Relaxed structures from a DFT study of an ordered monolayer of the phosphonic acid C2H7O3P (R-PO(OH)2 → RPO3H* + ½ H2, R = ethyl) on bare Mo(110)

They can include metastable forms, forms that only their symmetry keeps from distorting, and reference structures, such as a clean host or a free molecule. Many lattices were held, and may come from another functional. Learned potentials proposed many of the starting structures, and made any amorphous part.

A slab (4 C, 12 H, 28 Mo, 6 O and 2 P atoms), relaxed in rev-vdW-DF2 with the first 14 atoms held:
52
Lattice="4.538 10.2683 0 -3.6304 2.5671 0 0 0 30" pbc="T T F"
Mo -1.815 1.284 1
Mo -2.723 3.851 1
Mo 0 3.851 1
Mo -0.908 6.418 1
Mo 1.815 6.418 1
Mo 0.908 8.985 1
Mo 3.63 8.985 1
Mo 0 0 3.223
Mo -0.908 2.567 3.223
Mo -1.815 5.134 3.223
Mo 0.908 5.134 3.223
Mo 0 7.701 3.223
Mo 2.723 7.701 3.223
Mo 1.815 10.268 3.223
Mo 0.005 3.847 5.416
Mo 0.895 8.98 5.449
Mo -2.734 3.851 5.473
Mo -0.899 6.406 5.465
Mo 1.818 6.412 5.471
Mo 3.634 8.989 5.468
Mo 2.714 11.557 5.48
Mo -1.811 5.145 7.537
Mo -0.898 2.583 7.589
Mo 0.938 5.096 7.648
Mo 0.041 7.737 7.629
Mo 2.733 7.661 7.613
Mo 1.789 10.29 7.571
Mo -0.001 0.036 7.752
O -2.135 2.57 9.518
O 1.213 7.722 9.523
O 2.923 10.323 9.63
O 1.314 5.18 9.851
P 2.443 11.578 10.417
P 1.013 6.542 10.516
H -1.192 6.932 10.54
H 3.897 9.151 10.46
H -2.768 4.427 10.833
O 0.999 11.328 11.033
H -0.009 3.378 11.129
O -0.44 6.536 11.117
H -0.507 9.388 11.49
C 0.225 2.391 11.555
C -1.061 1.613 11.864
C 2.108 6.777 11.919
H 1.752 8.928 12.103
H -0.851 0.633 12.326
H 0.805 2.542 12.479
H 2.06 5.866 12.538
H -1.697 2.175 12.569
C 1.81 8.034 12.742
H 0.856 7.937 13.28
H 2.609 8.195 13.483
